Relaxed structures from a DFT study of one impact of a neutral 35 eV Ar atom on initially bare Si(100), with buckled dimers (p(2×2)), after adding 13.5 F per nm²; incident along the normal, aimed at a point 0.1 Å from the highest Si atom, on a line that passes 1.30 Å from F 0.8 Å above the top and 1.50 Å from F 0.6 Å above the top

They can include metastable forms, forms that only their symmetry keeps from distorting, and reference structures, such as a clean host or a free molecule. Many lattices were held, and may come from another functional. Learned potentials proposed many of the starting structures, and made any amorphous part.

A slab after an impact (32 F, 32 H and 112 Si atoms), relaxed in r2SCAN with the first 64 atoms held:
176
Lattice="10.8715 10.8715 0 -10.8715 10.8715 0 0 0 24.9" pbc="T T F"
H -1.903 3.509 2
H 3.515 3.532 2.007
H -0.791 4.621 2
H 4.622 4.638 2.007
H -4.622 6.233 2.007
H 0.791 6.251 2
H -3.515 7.339 2.007
H 1.903 7.362 2
H -7.338 8.945 2
H 3.533 8.945 2
H -1.92 8.968 2.007
H 8.951 8.968 2.007
H -6.227 10.056 2
H -0.814 10.074 2.007
H 4.644 10.056 2
H 10.057 10.074 2.007
H -10.057 11.669 2.007
H -4.644 11.687 2
H 0.814 11.669 2.007
H 6.227 11.687 2
H -8.951 12.775 2.007
H -3.533 12.798 2
H 1.92 12.775 2.007
H 7.338 12.798 2
H -1.903 14.381 2
H 3.515 14.404 2.007
H -0.791 15.492 2
H 4.621 15.51 2.007
H -4.622 17.105 2.007
H 0.791 17.123 2
H -3.515 18.211 2.007
H 1.903 18.234 2
Si 0 0 2.928
Si -2.718 2.718 2.928
Si 2.718 2.718 2.928
Si -5.436 5.436 2.928
Si 0 5.436 2.928
Si 5.436 5.436 2.928
Si -8.154 8.154 2.928
Si -2.718 8.154 2.928
Si 2.718 8.154 2.928
Si 8.154 8.154 2.928
Si -5.436 10.872 2.928
Si 0 10.872 2.928
Si 5.436 10.872 2.928
Si -2.718 13.589 2.928
Si 2.718 13.589 2.928
Si 0 16.307 2.928
Si -1.359 1.359 4.287
Si -4.077 4.077 4.287
Si 1.359 4.077 4.287
Si -6.795 6.795 4.287
Si -1.359 6.795 4.287
Si 4.077 6.795 4.287
Si -9.513 9.513 4.287
Si -4.077 9.513 4.287
Si 1.359 9.513 4.287
Si 6.795 9.513 4.287
Si -6.795 12.231 4.287
Si -1.359 12.231 4.287
Si 4.077 12.231 4.287
Si -4.077 14.948 4.287
Si 1.359 14.948 4.287
Si -1.359 17.666 4.287
Si 0.024 8.129 5.547
Si 0 2.719 5.648
Si 2.727 5.426 5.618
Si -2.712 10.863 5.625
Si 8.121 10.892 5.648
Si -5.426 13.575 5.567
Si -0.006 13.602 5.634
Si 5.425 13.594 5.602
Si 2.713 16.317 5.646
Si 0.005 19.021 5.559
Si -2.722 5.444 5.707
Si -5.448 8.158 5.667
Si 5.415 8.168 5.658
Si -8.13 10.866 5.705
Si 2.742 10.866 5.681
Si -2.734 16.327 5.671
Si 1.339 6.804 6.912
Si -1.299 9.457 6.877
Si -4.11 12.237 6.936
Si -6.747 14.922 6.903
Si 1.337 17.73 6.941
Si -1.33 20.365 6.876
Si 1.361 1.391 7.032
Si 6.76 6.832 7.033
Si 1.401 12.294 6.983
Si 6.718 12.254 7.009
Si -1.312 14.998 7.008
Si 4.129 14.967 6.955
Si -1.345 4.042 7.062
Si -4.11 6.823 7.074
Si -6.777 9.471 7.116
Si 4.096 9.495 7.104
Si 0.064 10.817 8.193
Si -2.754 13.628 8.241
Si 0.104 5.422 8.332
Si 5.391 5.396 8.328
Si -2.603 8.161 8.32
Si 8.199 8.21 8.28
Si 10.837 10.836 8.277
Si -8.044 13.608 8.322
Si 2.761 13.671 8.331
Si 0.057 16.382 8.348
Si 2.659 8.074 8.358
Si -5.327 10.856 8.417
Si 8.094 13.567 8.394
Si 5.349 16.333 8.416
Si 2.651 18.965 8.422
Si 5.439 10.891 8.498
Si -1.749 11.8 9.252
Si 1.936 4.542 9.544
Si 9.081 11.757 9.518
Si 3.599 6.29 9.587
Si -3.378 10.032 9.558
Si 7.385 10.009 9.567
Si 3.43 17.067 9.603
Si -1.306 6.713 9.684
Si 1.23 9.41 9.68
Si -6.75 12.181 9.698
Si -4.101 14.904 9.667
Si 6.714 14.921 9.749
Si 1.486 15.103 9.689
Si -1.361 17.693 9.662
Si 1.202 20.35 9.739
Si 3.92 12.229 9.764
F 0.264 13.87 9.883
F 1.334 1.585 10.694
Si -8.528 11.187 10.84
Si -3.036 16.599 10.847
F 6.711 6.896 10.867
F -5.938 8.7 10.909
Si -2.927 5.625 10.962
Si -0.438 8.405 11.026
Si 2.298 10.991 10.993
Si -5.378 13.504 11.022
Si 5.194 13.691 11.051
Si -0.513 19.35 11.062
F -3.883 6.889 11.252
Si -6.818 7.459 11.446
F -0.378 3.431 11.453
F 4.8 8.596 11.465
Si -1.395 11.808 11.496
F 0.925 11.801 11.483
Si 1.042 4.13 11.631
Si 4.069 7.199 11.686
Si 8.305 9.649 11.693
Si -2.341 9.706 11.674
F 4.228 14.801 11.696
Si 9.202 11.764 11.888
F -4.379 12.556 11.867
Si 1.382 15.331 12.008
F -8.083 8.214 12.058
F -6.213 14.37 12.069
F 0.698 5.534 12.276
F 5.831 12.899 12.274
F -0.154 15.634 12.28
F -2.437 5.159 12.4
F 2.732 7.579 12.441
F 2.901 10.555 12.398
F -8.271 11.003 12.396
F -2.806 16.227 12.373
F 0.126 8.04 12.48
F -1.33 13.036 12.477
F 8.427 13.013 12.487
F 0.03 18.752 12.452
F -0.273 0.834 12.658
F 1.91 3.332 12.675
F 4.881 6.279 12.674
F -6.048 6.826 12.672
F 2.177 16.532 12.668
F 1.748 14.032 12.849
F 7.668 8.749 12.856
F -2.919 9.145 13.047
